intermetallic CuZnIn (space group #216) / DFT-r2SCAN / density of states within about 0.2 eV of the Fermi level 0.318 states/eV per atom / mean Fermi velocity 13.23 10⁵ m/s / Drude plasma energy (mean over directions) 9.177 eV / resistivity times mean free path, ρλ (mean over directions) 7.954 10⁻¹⁶ Ω m²
vanadium cobalt germanide (VCoGe) (space group #194), ε_biax = -0.8% in the (0001) plane / vdW-DF3-opt1 (remark: doubtful: the average over energy may be far from the value at the Fermi level itself, and can even change the other way) / density of states within about 0.2 eV of the Fermi level 1.040 states/eV per atom
C₂InPTa₄ (space group #187) / DFT-HSE06 / density of states within about 0.2 eV of the Fermi level 0.343 states/eV per atom / shear modulus (Hill average) 127.5 GPa / Young's modulus (Hill average) 318.8 GPa / elastic constant C11 363.2 GPa / elastic constant C12 96.53 GPa / elastic constant C13 164.7 GPa
zirconium germanide (ZrGe) (space group #8), under 3 GPa pressure / DFT (LDA) / density of states within about 0.2 eV of the Fermi level 0.519 states/eV per atom
Rb2PdF5 (space group P4/mmm), at 5 GPa / DFT-r2SCAN / density of states within about 0.2 eV of the Fermi level 0.064 states/eV per atom
Ti2AgCuGa2 (space group P-6m2), at 12 GPa / OFR2 / density of states within about 0.2 eV of the Fermi level 0.779 states/eV per atom
ZrNbVW (space group F-43m) / r²SCAN+D3(BJ) / density of states within about 0.2 eV of the Fermi level 1.406 states/eV per atom / mean Fermi velocity 4.325 10⁵ m/s / Drude plasma energy (mean over directions) 6.852 eV / resistivity times mean free path, ρλ (mean over directions) 5.199 10⁻¹⁶ Ω m²
Zr3MoRh2 (space group P4/mmm) / mBEEF / density of states within about 0.2 eV of the Fermi level 0.622 states/eV per atom
Ag / DFT-r2SCAN / density of states within about 0.2 eV of the Fermi level 0.257 states/eV per atom / mean Fermi velocity 14.73 10⁵ m/s / Drude plasma energy (mean over directions) 9.323 eV / resistivity times mean free path, ρλ (mean over directions) 8.521 10⁻¹⁶ Ω m² [experimental value: plasma energy = 9 eV]
CdLa3O (space group Pm-3m), +1% uniaxial strain along [110] / DFT-HSE06 (remark: doubtful) / density of states within about 0.2 eV of the Fermi level 0.541 states/eV per atom
NiAs-type IrSb, +3.6% [1-100] uniaxial strain, lateral dimensions fixed / DFT-r2SCAN / density of states within about 0.2 eV of the Fermi level 0.486 states/eV per atom / mean Fermi velocity 7.460 10⁵ m/s / energy relative to the unstrained cell 18.59 meV/atom / uniaxial stress, positive in tension 8.216 GPa
3R-S₂Ta, ε_biax = +2% in the (0001) plane / rev-vdW-DF2 / density of states within about 0.2 eV of the Fermi level 0.835 states/eV per atom / mean Fermi velocity 2.480 10⁵ m/s / energy relative to the unstrained cell 12.91 meV/atom / mean in-plane stress, positive in tension 5.153 GPa